crystal, space group, case, method, remark, result
intermetallic CuAl₂, "I4/mcm, tetragonal", carbon interstitial (Cᵢ), r²SCAN, not checked against measurements, "relative formation energy of C (most stable site = 0) under extreme Cu-rich conditions, at which a native defect forms at no energy cost 0.00 eV; relative formation energy of C (most stable site = 0) under extreme Al-rich conditions, at which a native defect forms at no energy cost 0.00 eV; ΔEf relative to the most stable C site (midpoint chemical potentials) 0.00 eV"
single Cu adatom on Cu(100) with a 3:1 Cu:Pb mixed surface layer, -, -, RPBE, "the same calculation in r2SCAN+rVV10 missed its lab check on metal adatoms; the adatom is metastable, as it's lower once it enters or rearranges the surface; the added element's arrangement is assumed", "adatom adsorption energy, E_ads = E(slab+atom) − E(slab) − E(atom) -2.164 eV"
clean W(110) vs. a-Si₃N₄ bearing 4.3 NH₂/nm² and 4.3 NH/nm², -, "initial uptake of tetrakis(tert-butoxo)hafnium after the inhibitor 3-hexyne (100 Pa; a layer with a one-molecule gap in each cell wherever it stays), at 10 Pa precursor", transition-state theory on optB88-vdW//r2SCAN+rVV10 (no better than guessing on published processes), "r2SCAN+rVV10 missed its lab check on sticking probabilities; first steps on ideal surfaces, not a film's selectivity; one patch of a glass that a learned potential made; the slab has a lower form; this approach missed its lab check on selectivity; uptake on W(110) is rough", log10 of the uptake selectivity for W(110) over Si₃N₄ (ratio of rates) at 150 °C -8.7; log10 of the uptake selectivity for W(110) over Si₃N₄ (ratio of rates) at 250 °C -8.9; log10 of the uptake selectivity for W(110) over Si₃N₄ (ratio of rates) at 350 °C -7.7
amorphous In-Ga-Zn oxide (In:Ga:Zn = 1:3:6), -, "O atom (bonded to 2 Ga and 1 Zn; 2.90 Å from the defect) at an O vacancy holding one H (charge -1; as H on metal; the missing O was bonded to 1 In, 1 Ga and 1 Zn; nearest metals Ga at 2.1 Å, Zn at 2.3 Å, Zn at 3.1 Å, In at 3.4 Å and Zn at 3.5 Å)", HSE06 on r2SCAN geometries, "such values missed their lab check; a learned potential made the glass; it may ionize in a larger cell; metals trap two of the electrons, and in HSE06 such forms are almost never as stable as charge +1", oxygen-17 quadrupolar coupling C_Q 4.58 MHz
isolated neutral K–V atom pair, -, "lowest state found, referenced to the free atoms", scalar-relativistic ωB97M-V, not checked against measurements, energy relative to the separated atoms at R = 0.5 Å 895.4 eV; energy relative to the separated atoms at R = 0.6 Å 529.5 eV; energy relative to the separated atoms at R = 0.7 Å 315.0 eV; energy relative to the separated atoms at R = 0.8 Å 187.4 eV; energy relative to the separated atoms at R = 0.9 Å 118.4 eV; energy relative to the separated atoms at R = 1 Å 79.52 eV
"SiOCH model surface of methylated a-SiO₂ (2.8 Si-CH₃/nm², 1.4 OH/nm²)", -, "reaction O-H* + CoCp2 → O-Co(C5H5)* + CpH (CoCp2 = bis(cyclopentadienyl)cobalt) at a full inhibitor layer of (dimethylamino)trimethylsilane (bound by SiMe3(NMe2) + H* → SiC3H9* + C2H7N; 0.7 per nm²), 1.45 nm² supercell", r2SCAN+rVV10, not checked against measurements; one patch of a glass that a learned potential made; the slab may have a lower form, "ETS relative to the separated reactants 1.05 eV; reaction barrier from the adsorbed state 1.65 eV; change in transition-state energy due to the inhibitor (inhibited − uninhibited, most favorable site on each) 0.55 eV; energy change of reaction from isolated reactants to adsorbed products 0.20 eV; energy of the separated products relative to the separated reactants 1.46 eV"
"oxygen vacancy with incorporated nitrogen near the interface of amorphous SiO₂ on amorphous InGaZnO₄, model 2", -, "a-InGaZnO₄ side of interface 2, d = 0.5 Å", HISS, one site in one model; shallow levels aren't counted; includes a wider rearrangement of the stack, most stable defect charge state with the Fermi energy at the amorphous InGaZnO₄ valence-band edge 3 e; stable charge state at the CBM of amorphous InGaZnO₄ -1 e
gaseous W(C6H6)(CO)2⁻, -, "doublet, anion of: (benzene)dicarbonyltungsten", ωB97X-D3(BJ), -, length of the shortest bond between central W and ligand C 1.984 Å; maximum centre-to-ligand W–C distance 2.300 Å; carbon–tungsten–carbon angle 95 degrees; C-W-C6H6 angle 133 degrees
monoclinic HfO₂, "P2₁/c, monoclinic", "hydrogen–hydrogen complex (Hᵢ–Hᵢ), net spin moment: 0 μB for charge +2, 1 μB for charge +1", HSE, one charge is never the lowest (negative U); the pair isn't bound at some charges; such values missed their lab check, "relaxation energy in charge state +2, from the equilibrium geometry of charge state +1 0.97 eV; Huang–Rhys factor on the q = +2 potential energy surface, starting from the q = +1 structure 24; ħΩ (charge +2, +2/+1 configuration coordinate) 34 meV; ħΩ (charge +1, +2/+1 configuration coordinate) 29 meV"
bond cleavage in gaseous Si(SiCl₃)Cl⁻ yielding Si(SiCl₃)⁻ and a neutral Cl atom, -, -, ωB97M-V//ωB97X-D3(BJ), not checked against measurements, fragmentation energy at 0 K 4.17 eV
AlCl3 adsorbed on Mo(321), -, -, rev-vdW-DF2, "this method missed its lab check on binding energies; some starts fell apart, so it may be short-lived", "G_ads (harmonic), 10 Pa, 200 °C -2.24 eV; G_ads (harmonic), 10 Pa, 300 °C -1.99 eV; G_ads (harmonic), 10 Pa, 400 °C -1.73 eV"
amorphous Ga-Zn oxide (Ga:Zn = 1:1), -, "Zn atom (bonded to 4 O; 3.80 Å from the defect) at an O vacancy (charge 0; the missing O was bonded to 2 Ga and 2 Zn; nearest metals Zn at 1.7 Å, Ga at 1.8 Å, Ga at 1.8 Å, Zn at 2.6 Å and Zn at 3.1 Å)", r²SCAN, such values missed their lab check; a learned potential made the glass, ⁶⁷Zn C_Q -17.9 MHz; electric field gradient asymmetry parameter 0.39
C₆H₆⁺ + W(CO)₃ + 2e⁻ fragmentation channel of gas-phase W(C₆H₆)(CO)₃ under electron impact, -, -, ωB97M-V//ωB97X-D3(BJ), not checked against measurements, thermochemical threshold at 0 K 12.51 eV
"monoclinic (P21/c) ZrO2 with La on 12.5% of the cation sites and compensating vacancies on 3.12% of the O sites, with the dopants clustered on neighbouring sites", -, "stress-free, Zr28La4O62 cell", HSE06 on r2SCAN+rVV10 geometries, not checked against measurements; the polar phase is strongly distorted; a more distorted form of the stress-free monoclinic phase is lower, ΔE relative to the polar Pca2_1 phase -26.8 meV per formula unit
intermetallic LaPd₂Ga, "Pnma, orthorhombic", "structure relaxed with r2SCAN, axes chosen so that a > b > c", HSE06 + Boltzmann transport with a constant mean free path, not checked against measurements, "orbital contribution to the transverse MR ratio (3-axis avg., B·λ = 100 T·nm) 2.9 %; orbital contribution to the transverse MR ratio (3-axis avg., B·λ = 1000 T·nm) 73 %; ordinary (orbital) longitudinal magnetoresistance averaged over three axes at a field–mean-free-path product of 100 T nm 1.2 %; ordinary (orbital) longitudinal magnetoresistance averaged over three axes at a field–mean-free-path product of 1000 T nm 24 %"
zincblende Ge₀.₅Si₀.₅, "F-43m, cubic", "erbium on the silicon site (ErSi), ordered approximant, charge state q = +1, with Er off-centering, electron–phonon scattering not included", r2SCAN + T-matrix and Boltzmann transport, "this method missed its lab check on dopants that give free carriers; rough, as it's largely extrapolated to long waves; rough, as its electronic state depends on the k-points; the real, disordered material conducts heat much less well; sensitive to a small gap between the defect's levels", 300 K lattice thermal conductivity at a defect density of 1E21 cm-3 8.01 W/mK
"In-Ga-Zn oxide (amorphous, 1:3:2 metal atomic ratio)", -, "O atom (bonded to 2 In and 1 Ga; 3.73 Å from the defect) at interstitial H (charge +1; as a hydroxyl; nearest metals Ga at 2.4 Å, Zn at 2.6 Å, In at 2.6 Å, Ga at 2.7 Å and Zn at 2.9 Å)", LAK on r2SCAN geometries, such values missed their lab check; a learned potential made the glass, oxygen-17 quadrupolar coupling C_Q 3.99 MHz
InGaZnO₄ in the amorphous phase, -, "O atom (bonded to 1 In, 1 Ga and 2 Zn; 3.03 Å from the defect) at an O vacancy (charge 0; the missing O was bonded to 1 In and 3 Zn; nearest metals Zn at 1.6 Å, In at 1.7 Å, Zn at 1.8 Å, Zn at 2.8 Å and Zn at 3.3 Å)", r²SCAN, not checked against measurements; a learned potential made the glass; includes a lasting rearrangement of the glass; with the core hole its sign may differ, "initial-state O 1s core-level binding energy shift relative to the O average in the defect-free film 0.19 eV; O 1s binding energy shift in the initial-state approximation, relative to the same atom without the defect 0.02 eV"
"barium-doped HfO₂ in the polar Pca2_1 phase, Ba on 3.12% of cation sites with compensating V_O on 1.56% of O sites", -, "epitaxially strained to the (111) plane of the polar phase at +1% biaxial strain, in its own lowest-energy orientation, single Hf₃₁BaO₆₃ SQS", GGA-PBEsol, not checked against measurements, "shortest lattice parameter of the pseudocubic cell 5.042 Å; pseudocubic lattice parameter bpc, with apc ≤ bpc ≤ cpc 5.082 Å; long-axis lattice parameter of the pseudocubic cell 5.272 Å"
CH₂NH₂* dissociation to CHNH₂* + H* on the IrAl(110) surface exposing both Al and Ir, -, -, rev-vdW-DF2, this method missed its lab check, activation energy (Ea) relative to the adsorbed reactant state 0.56 eV
gas-phase reaction Ta((CH3)3CN)(N(CH3)2)3 → Ta((CH3)3CN)(N(CH3)2)2 + N(CH3)2, -, -, rev-vdW-DF2//PBE0-D3(BJ), not checked against measurements, ΔrH(298 K) 370.6 kJ mol⁻¹
rutile TiO2 with 1 Al for Ti and 1 Ta for Ti in 8 formula units, -, "lowest arrangement found, (101) film clamped to the lattice of MoO2, space group P1", DFT-LDA, not checked against measurements; for one orientation of the dopants, theoretical electronic band gap 2.12 eV
"Co(CO)3(NO) adsorbed on hydroxylated α-Al2O3(0001), with 15.3 bridging OH per nm²", -, "coverage 0.73 per nm², intact", r2SCAN+rVV10, -, deformation energy of the substrate 0.01 eV; adsorbate deformation energy 0.02 eV; interaction energy between the distorted adsorbate and distorted surface -0.54 eV; Ec^nl contribution to E_ads -0.32 eV
CHCCHCHCC on the (10-11) surface of ruthenium, -, -, rev-vdW-DF2, this method missed its lab check, formation energy ΔEf with respect to gaseous CH₄ and H₂ 4.94 eV